DFT (LDA) run on trigonal vanadium(III) chloride (VCl3) in P-31m, atomically thin sheet, 1L finished: near-Fermi-level density of states (DOS, window half-width ≈ 0.2 eV) = 1.074 states/eV per atom, degree of spin polarisation around EF = 100 %, largest single-site spin moment (m_max) = 1.822 μB
vdW-DF-C09 run on Heusler InNi2Zr in Fm-3m, (110) slab, film 6.6 angstroms in thickness finished: near-Fermi-level density of states (DOS, window half-width ≈ 0.2 eV) = 0.600 states/eV per atom
DFT-PBEsol run on tetragonal GaNi2V in P4/mmm, (110) slab, film 5.6 angstroms in thickness finished: near-Fermi-level density of states (DOS, window half-width ≈ 0.2 eV) = 0.973 states/eV per atom
DFT-r2SCAN run on tetragonal AuIn4Ni in P4/mmm, (101) slab, film 14.6 angstroms in thickness finished: near-Fermi-level density of states (DOS, window half-width ≈ 0.2 eV) = 0.428 states/eV per atom
HISS run on tetragonal Fe4P2Sc in P4_2/mnm, (001) slab, film 8.8 angstroms in thickness finished: near-Fermi-level density of states (DOS, window half-width ≈ 0.2 eV) = 0.206 states/eV per atom, degree of spin polarisation around EF = -48.75 %, largest single-site spin moment (m_max) = 2.997 μB
DFT-HSE06 run on Pt2Cu5Ge in Pbam, (100) surface, 13.1 Å film finished: near-Fermi-level density of states (DOS, window half-width ≈ 0.2 eV) = 0.256 states/eV per atom
HSE12s run on rhombohedral Te8TiZr3 in R-3m, atomically thin sheet, 1L (remark: doubtful) finished: near-Fermi-level density of states (DOS, window half-width ≈ 0.2 eV) = 0.145 states/eV per atom
BEEF-vdW run on orthorhombic SbScTe in Pnma, (010) slab, film 8.1 angstroms in thickness finished: near-Fermi-level density of states (DOS, window half-width ≈ 0.2 eV) = 0.214 states/eV per atom